Simulation summary

We ran r²SCAN with spin–orbit coupling on ordered K$_{0.5}$Li$_{1.5}$O in P2$_{1}$/c, monoclinic and found that its valence spin splitting is 0.00 meV, its valence spin splitting coefficient α is 0.00 eV Å, its conduction spin splitting is 0.00 meV and its conduction spin splitting coefficient α is 0.00 eV Å.

We ran r2SCAN on La2Ni3Zn in Fmmm and found that its reflectance (450 nm) is 58 %, its reflectance (550 nm) is 60 %, its reflectance (633 nm) is 59 % and its reflectance (650 nm) is 59 %.

When ordered Hg$_{0.5}$Zn$_{0.5}$Se in Cm, monoclinic is calculated with r²SCAN+rVV10, the electron density of states mass is 0.050 m_e, the effective density of conduction states at 300 K is 2.8e+17 per cm³, the distance to the next conduction band is 1.42 eV, the hole mass is 0.45 m_e, the hole density of states mass is 0.73 m_e and the effective density of valence states at 300 K is 1.6e+19 per cm³.

When PuAm$_{2}$O$_{6}$ in P$\bar{3}$m1, trigonal is calculated with r²SCAN+U, the resistivity times mean free path along worst axis is 57.7 ×10⁻¹⁶ Ω m² and the spin polarisation of current is 100 %.

When V2Rh5Ge in Pbam is calculated with r2SCAN, the mean Bader basin volume (V) is 9.3 Å³, the mean Bader basin volume (Rh) is 15.6 Å³ and the mean Bader basin volume (Ge) is 12.3 Å³.

When BaCuCrS$_{3}$ in Cmcm, orthorhombic is calculated with r2SCAN, the elastic constant (C11) is 141 GPa, the elastic constant (C12) is 47.2 GPa, the elastic constant (C13) is 30.6 GPa, the elastic constant (C22) is 108 GPa, the elastic constant (C23) is 37.4 GPa and the elastic constant (C33) is 140 GPa.

When CuAu$_{12}$Zn$_{3}$ in P4/mmm, tetragonal is calculated with r2SCAN, the absorption of a small sphere in water (400 to 700 nm) is 26 μm²/μm³ and the absorption of a small sphere in water (700 to 1350 nm) is 1.4 μm²/μm³.

When Zr$_{2}$Pd$_{2}$Cu in P4/mbm, tetragonal is calculated with r2SCAN, the interband ε2 (3 eV) is 18 and the interband ε2 (5 eV) is 9.5.

We ran r2SCAN on Nb$_{2}$V$_{4}$C$_{3}$S$_{3}$ in C2/c, monoclinic and found that its states at the Fermi level per eV per atom of its element (Nb 4d) is 0.54, its states at the Fermi level per eV per atom of its element (V 3d) is 0.95, its states at the Fermi level per eV per atom of its element (C 2p) is 0.055 and its states at the Fermi level per eV per atom of its element (S 3p) is 0.085.

When CoPdPt$_{2}$ in R$\bar{3}$m, rhombohedral is calculated with r2SCAN, the site moments (Co) is 2.22 μB, the site moments (Pd) is 0.31 μB and the site moments (Pt) is 0.33 μB.

We ran r²SCAN+rVV10 on Na$_{4}$Ca$_{2}$TiAs$_{4}$ in Cc, monoclinic and found that its computed least direct gap is 1.76 eV.

When SrCaCu$_{2}$Ge$_{2}$ in P$\bar{3}$m1, trigonal is calculated with r2SCAN, the mean Bader charge (Sr) is 1.39 e, the mean Bader charge (Ca) is 1.43 e, the mean Bader charge (Cu) is -0.44 e and the mean Bader charge (Ge) is -0.96 e.

We ran r2SCAN on Sc$_{5}$HfAs$_{6}$ in C2/m, monoclinic and found that its elastic constant (C46) is 19.3 GPa.

We ran HSE06 on C$_{14}$H$_{8}$Br$_{2}$F$_{2}$O$_{2}$ in P2$_{1}$/c, monoclinic and found that its computed band gap is 4.88 eV.

When Sr$_{2}$VN$_{3}$ in Cmce, orthorhombic is calculated with r2SCAN, the volume is 16.1 Å³/atom.

We ran r²SCAN+rVV10 shifted to the HSE06 gap on Na$_{2}$Pb$_{3}$PuSe$_{6}$ in C2/m, monoclinic and found that its refractive index at long wavelengths is 3.13, its electronic permittivity is 9.81, its refractive index at 589 nm is 3.00, its birefringence at long wavelengths is 0.277, its birefringence at 589 nm is 0.151 and its onset of direct absorption at 1 per μm is 1.06 eV.

When ScIr4CuGa2 in P4/mmm is calculated with r2SCAN, the resistivity times mean free path along worst axis is 15.8 ×10⁻¹⁶ Ω m².

When Cs$_{3}$Er(AsO$_{4}$)$_{2}$ in P$\bar{3}$m1, trigonal is calculated with r2SCAN, the electron density of states mass is 0.43 m_e, the effective density of conduction states at 300 K is 7.1e+18 per cm³, the distance to the next conduction band is 1.36 eV, the hole mass is 6.0 m_e, the hole density of states mass is 12 m_e and the effective density of valence states at 300 K is 1e+21 per cm³.

When Ba$_{2}$Ga$_{2}$O$_{5}$ in Imma, orthorhombic is calculated with r²SCAN with spin–orbit coupling, the valence spin splitting is 0.00 meV, the valence spin splitting coefficient α is 0.00 eV Å, the conduction spin splitting is 0.00 meV and the conduction spin splitting coefficient α is 0.00 eV Å.

When Y$_{4}$Ir$_{2}$Au in R$\bar{3}$m, rhombohedral is calculated with r2SCAN, the states at Fermi level with spin-orbit coupling is 0.49 per eV per atom.

We ran r2SCAN on PrRhSn in P$\bar{6}$2m, hexagonal and found that its wavelength (dip in reflectance) is 440 nm and its reflectance (dip in reflectance) is 45 %.

When FrGeF$_{5}$ in Imma, orthorhombic is calculated with r2SCAN, the field gradient Vzz (Fr) is 7.09 ×10²¹ V/m², the field gradient's asymmetry (Fr) is 0.21, the field gradient Vzz (Ge) is 16.8 ×10²¹ V/m², the field gradient's asymmetry (Ge) is 0.02, the quadrupole coupling size (Ge) is 79.8 MHz and the highest NQR line (Ge) is 13.3 MHz.

When CaSn$_{4}$Se$_{5}$ in Immm, orthorhombic is calculated with r²SCAN+rVV10, the elastic constant (C44) is 16.9 GPa, the elastic constant (C55) is 61.9 GPa and the elastic constant (C66) is 18.4 GPa.

We ran r²SCAN+rVV10 shifted to the HSE06 gap on K$_{2}$Au$_{2}$SnS$_{4}$ in P$\bar{1}$, triclinic and found that its onset of direct absorption at 1 per μm is 3.14 eV, its computed onset above band gap is 0.47 eV, its onset of direct absorption at 10 per μm is 3.54 eV, its direct absorption at 589 nm is 0.00 per μm and its efficiency of an ideal solar cell 0.5 μm thick by direct absorption is 3.0 %.